Formula & Case & Theory & Remark & Result \\
\hline
CFC(O)O/Cu(111) adsorption system & - & RPBE//rev-vdW-DF2 & the same calculation in rev-vdW-DF2 missed its lab check & formation energy (against H2O(g), CH4(g), HF(g) and H2(g)) 6.46 eV \\
self-trapped holes (a peroxide at charge +2) in amorphous In-Ga-Zn oxide (In:Ga:Zn = 5:1:6) & on atoms within a few Å of an O site at the top of the valence band, originally bonded to Zn at 1.96 Å, Zn at 1.98 Å, Zn at 2.00 Å, In at 2.15 Å, Fermi level at the conduction band minimum, against the perfect film & DD-PBE0 & a learned potential made the glass; not checked against measurements, and a related check on crystals missed; one site in one model & formation energy (charge +2) 3.50 eV \\
an O vacancy near the interface of Si4O5N2 on Si(001) & 4.7 Å into the amorphous Si4O5N2 from interface 1, at a site bonded to 2 Si, Fermi level at the VBM of Si, against O2 molecules & DFT (r2SCAN) & one site in one model; the defect moves or rebonds away from this site; probably a metastable form; not converged with the cell's size; not checked against measurements & formation energy (charge +2) 6.98 eV \\
an O vacancy in amorphous InGaZnO4 (cooled at 270 K/ps) & mean over sites, Fermi level at the conduction band minimum, against ½O2 & HISS & a learned potential made the glass; not checked against measurements & formation energy (charge +2) 4.34 eV \\